{"compound": "Mg₂AuAg", "space_group": "P4/mmm, #123", "system": "Cd on the Mg site, on 1 of 16 sublattice sites", "method": "r2SCAN-L", "density of states within about 0.4 eV of the Fermi level [states/eV per atom]": 0.283}
{"compound": "Rb₂I₂Cl₁₁F", "space_group": "Cm, #8", "system": "dopants far apart", "method": "PBE0", "remark": "doubtful: it includes the strain energy of another functional's geometry", "interaction energy of the pair (negative for attraction) [eV]": -0.090}
{"compound": "Hf₄AlC₂Te (11-20)", "space_group": "P-6m2, #187", "system": "film thickness 8.4 Å", "method": "HSE", "remark": "doubtful: it includes the strain energy of another functional's geometry", "surface energy [J/m²]": 1.96}
{"compound": "VPd3", "space_group": "Pm-3m", "system": "Mo substituting for V, 1 in 8", "method": "DFT-LDA", "density of states within about 0.4 eV of the Fermi level [states/eV per atom]": 1.021, "spin polarisation near the Fermi level [%]": 69.67, "net spin moment of the cell [μB]": 10.34, "largest spin moment on one atom [μB]": 1.332}
{"compound": "CaScHf₂N₄ (110)", "space_group": "Imma, #74", "system": "film thickness 11.4 Å", "method": "MS0", "density of states within about 0.2 eV of the Fermi level [states/eV per atom]": 0.118}
{"compound": "In₂GaAlSe₆ (110)", "space_group": "C2/c, #15", "system": "film thickness 8.7 Å", "method": "HSEsol", "electron affinity [eV]": 4.26}
{"compound": "Ba₂SrReO₆ (010)", "space_group": "C2/m, #12", "system": "film thickness 6.0 Å", "method": "HSE03", "work function [eV]": 2.01}
{"compound": "ErRu2Sn", "space_group": "I4/mmm", "method": "r²SCAN", "net moment [μB per atom]": 0.85}
{"compound": "YScZn₆", "space_group": "P4/mmm, #123", "system": "Hg on the Zn site (next to 8 Zn), on 1 of 24 sublattice sites", "method": "r2SCAN+SOC", "density of states within about 0.4 eV of the Fermi level [states/eV per atom]": 0.284}
{"compound": "MgHg₂Te₃ (010)", "space_group": "Cc, #9", "system": "film thickness 13.7 Å", "method": "HSE", "theoretical band gap [eV]": 1.51}
{"compound": "K2SrCd2O4", "space_group": "C2/m", "system": "(010) surface, 5.6 Å film", "method": "r²SCAN", "electron affinity [eV]": 2.11}
{"compound": "BaRuP (100)", "space_group": "P4/nmm, #129", "system": "film thickness 6.0 Å", "method": "vdW-DF2", "surface energy [J/m²]": 0.78}
{"compound": "In₂GaAl₂Sb₅ (100)", "space_group": "I-4m2, #119", "system": "film thickness 8.9 Å", "method": "HSE", "electron affinity [eV]": 3.77}
{"compound": "Cd₅Hg₂ZnS₈", "space_group": "P1, #1", "system": "neutral Hg antisite on the Cd site (site 4 of 5), supercell size: 32 atoms, reference: pure elements", "method": "r²SCAN", "defect formation energy [eV]": 1.21}
{"compound": "CaMnGe₂O₇", "space_group": "C2, #5", "system": "Pb on the Ge site, on 1 of 6 sublattice sites", "method": "GGA-PBEsol", "substitution energy [eV]": 3.33}
{"compound": "Y₄InSnC₂", "space_group": "P-6m2, #187", "method": "rev-vdW-DF2", "density of states within about 0.4 eV of the Fermi level [states/eV per atom]": 0.573}
{"compound": "AgAl3As2Se2", "space_group": "P-4m2", "method": "GGA-PBEsol", "elastic constant C13 [GPa]": 54.01, "elastic constant C33 [GPa]": 92.80, "elastic constant C44 [GPa]": 29.06, "Poisson's ratio (Hill average)": 0.329}
{"compound": "Fe4Pt5Ni", "space_group": "P4/mmm", "system": "(110) surface, 7.6 Å film", "method": "GGA-PBEsol", "mean distance to the nearest neighbour [Å]": 2.595, "distance between the film's outermost nuclei [Å]": 5.664, "shortest distance between two atoms [Å]": 2.562}
{"compound": "Sc7SnO12", "space_group": "C2", "system": "far pair", "method": "HSE", "lattice constant a [Å]": 13.95, "lattice constant b [Å]": 9.916, "lattice constant c [Å]": 9.918, "shortest distance between the two Sn atoms [Å]": 4.842}
{"compound": "Ca₂GaAl₂ (010)", "space_group": "C2/m, #12", "system": "film thickness 4.5 Å", "method": "DFT-LDA", "density of states within about 0.2 eV of the Fermi level [states/eV per atom]": 0.597}
{"compound": "TiMn2S6", "space_group": "P-3m1", "system": "neutral S vacancy (site 2 of 3), 36-atom cell, from the pure elements", "method": "PET-OMat-S (machine-learned potential)", "remark": "doubtful: it includes the strain energy of another functional's geometry", "defect formation energy [eV]": 1.39}
{"compound": "Hf6Ga2N", "space_group": "Fm-3m", "method": "GGA-PBEsol", "highest zone-centre vibration of the computed cell [cm⁻¹]": 531.2, "Poisson's ratio (Hill average)": 0.358, "longitudinal speed of sound in a polycrystal [km/s]": 3.997, "transverse speed of sound in a polycrystal [km/s]": 1.878, "elastic Debye temperature [K]": 240.8}
{"compound": "Ta₈Co", "space_group": "I4/mmm, #139", "method": "TM", "density of states within about 0.4 eV of the Fermi level [states/eV per atom]": 1.005}
{"compound": "ErPdGa (001)", "space_group": "Pnma, #62", "system": "film thickness 3.8 Å", "method": "GGA-PBEsol", "work function [eV]": 2.84}